Computed values

r²SCAN run on Ir3Si [I4/mcm] finished: volume = 13.8 Å³ per atom
HSE run on LiTl4GaO4 [I-4] finished: computed least direct gap = 2.30 eV